Computed values

Calculations on monoclinic MgTiN2 [P2/c, monoclinic] with r2SCAN meta-GGA yield a shear elastic modulus of 164 GPa and a Young modulus of 385 GPa.

Calculations on orthorhombic bismuth indate [Pna21, orthorhombic] with r2SCANh, of the electrons alone, at long wavelengths yield a birefringence δ of 0.093 and a refractive index of 2.260.

Calculations on Cu3AsSe4 [I-42m] with phonons alone in r2SCAN, at 300 K yield an electron MFP at room temperature (r²SCAN, incl. SOC correction if any) of 7.9 nm and a ρ_ph(300 K) from r2SCAN with any SOC correction of 70.37 μΩ-cm.

Calculations on the (010) surface of orthorhombic chromium(II) orthosilicate [Fddd, orthorhombic] with r2SCAN meta-GGA yield a surface energy σ of 1.04 J/m^2.

With r2SCAN meta-GGA, we obtain for ilmenite-type magnesium metagermanate a BTE-calculated LTC along the a axis at room temperature using r2SCAN of 18.22 W m⁻¹ K⁻¹, a lattice contribution to the thermal conductivity along b at room temperature (Boltzmann transport, r2SCAN meta-GGA) of 18.22 W m⁻¹ K⁻¹, a c-axis phonon thermal conductivity κ_ph at room temperature (Boltzmann transport equation, r²SCAN meta-GGA) of 14.44 W m⁻¹ K⁻¹, a phonon mean-free-path at a normalised accumulated thermal conductivity of 0.5 at room temperature (Peierls–Boltzmann equation, r²SCAN) of 68.4 nm, a direction-averaged phonon thermal conductivity of the isotopically pure crystal at room temperature from the Boltzmann transport equation with r2SCAN of 17.42 W m⁻¹ K⁻¹ and a 4-phonon to total scattering rate ratio for heat-carrying modes (phonon BTE, r2SCAN, 300 K) of 2.8 %.

With r2SCAN meta-GGA, we obtain for Sr2BeSi2O7 [P-421m] a highest directional κ_L at room temperature (r2SCAN) of 5.03 W m⁻¹ K⁻¹.

With HSE06, with r2SCAN's spin-orbit correction, we obtain for Ba3Si2B6O16 [P-1] a theoretical photodiode band gap of 7.37 eV.

With Boltzmann equation in r2SCAN, we obtain for chalcopyrite magnesium germanium arsenide a proportion of κ_L due to wave-like phonon tunnelling at room temperature (Boltzmann equation, r2SCAN) of 1.00 %, a max/min LTC anisotropy at room temperature (DFT-r2SCAN + BTE) of 1.12, a κ_lat along the lowest-conductivity axis (T = 300 K, BTE, r²SCAN) of 15.28 W m⁻¹ K⁻¹, a r2SCAN average phonon linewidth-to-frequency ratio at room temperature of 0.6 % and a κ_l,avg (300 K, phonon BTE, r2SCAN) of 15.91 W m⁻¹ K⁻¹.

With HSE06 hybrid DFT, we obtain for rhombohedral CaAl2Sb2O7 [R-3, rhombohedral] a theoretical E_g of 4.42 eV.

Calculations on tetragonal Mg3MnTe4 [I-42m, tetragonal] with r2SCAN meta-GGA yield a B_0 of 38 GPa.

With HSE06+D3, we obtain for Au2(SeO3)2(SeO4) [Cmc21] a theoretical E_g of 2.74 eV.

Calculations on tetragonal CaCu2O4 [I41/a, tetragonal] with HSE06 hybrid DFT yield a formation enthalpy of -1.24 eV atom⁻¹.